Calculated properties

GaAs (gallium arsenide) [F-43m], O on As's site at the As core of the perfect 60° dislocation, Burgers vector 1/2⟨110⟩, line along ⟨110⟩, glide plane (111), core structure: glide set, with a 5/7 ring and a single period, one defect per 16.0 Å of line | r²SCAN (remark: this method missed its lab check in Si; the core shifts or is rebuilt, so it depends on the defects' spacing) | defect–dislocation binding energy for q = 0, positive for attraction 1.94 eV
Si [Fd-3m], Mo on Si's site at the 30° Shockley partial, Burgers vector 1/6⟨112⟩, line along ⟨110⟩, glide plane (111), core structure: glide set, with its core atoms paired along the line, one defect per 15.4 Å of line | dielectric-dependent r2SCAN hybrid on r2SCAN geometries (remark: the same calculation in r2SCAN missed its lab check) | defect–dislocation binding energy for q = 0, positive for attraction 0.36 eV
AlN [P63mc], Be on Al's site at the threading screw (c-type) dislocation, Burgers vector [0001], line along [0001], lowest core structure found, one defect per 10.0 Å of line | dielectric-dependent r2SCAN hybrid on r2SCAN geometries (remark: the same calculation in r2SCAN missed its lab check in Si) | defect–dislocation binding energy for q = -1, positive for attraction 2.24 eV
Ge (germanium) [Fd-3m], Co on Ge's site at the perfect screw dislocation, Burgers vector 1/2⟨110⟩, line along ⟨110⟩, core structure: glide set, reconstructed with a double period, one defect per 16.1 Å of line | r²SCAN (remark: this method missed its lab check in Si; the clean dislocation would itself be charged) | binding energy to the dislocation, positive if they attract, Fermi level 48% of the way up the gap, charge -1 at the core and -2 in the bulk 0.77 eV
SiC [F-43m], Ga on Si's site at the Si core of the 90° Shockley partial, Burgers vector 1/6⟨112⟩, line along ⟨110⟩, glide plane (111), core structure: glide set, with the double-period reconstruction, one defect per 12.3 Å of line | HSE06 on r2SCAN geometries (remark: the same calculation in r2SCAN missed its lab check in Si) | dislocation binding energy with the Fermi level at the middle of the band gap, positive if attractive, defect charge -1 in the bulk and +1 at the dislocation core 1.15 eV | defect–dislocation binding energy for q = -1, positive for attraction 0.62 eV
Ag (silver) [Fm-3m], Nb on Ag's site at the 1/2⟨110⟩ edge dislocation, Burgers vector b = 1/2⟨110⟩, ξ = ⟨112⟩, glide on (111), linear defect density of 1 per 9.9 Å | RPBE on PBEsol geometries (remark: the same calculation in r2SCAN missed its lab check; only the best place tried, as it's hardly bound or is repelled) | binding energy to the dislocation (positive = attractive) -0.03 eV
GaP (gallium phosphide) [F-43m], interstitial Cu at the Ga core of the Lomer edge dislocation, Burgers vector 1/2⟨110⟩, line along ⟨110⟩, glide plane (001), core structure: 5/7 ring, one defect per 15.4 Å of line | r²SCAN (remark: this method missed its lab check in Si; may be much too strong, as the cell's other dislocations add to the shear; includes the potential of a charged line, which depends on the cell; the crystal between the cell's cores is strongly sheared) | dislocation binding energy for a Fermi level 0.34 eV above the valence band maximum, positive if attractive 1.04 eV | dislocation binding energy for a Fermi level 1.14 eV above the valence band maximum, positive if attractive 1.04 eV
Ta (tantalum) [Im-3m], interstitial N at the ⟨100⟩ edge dislocation, dislocation with b = ⟨100⟩ lying along ⟨011⟩ in the (011) slip plane, defect–image distance 9.3 Å along the line | GGA-PBEsol (remark: the same calculation in r2SCAN missed its lab check) | binding energy to the dislocation (positive = attractive) 0.62 eV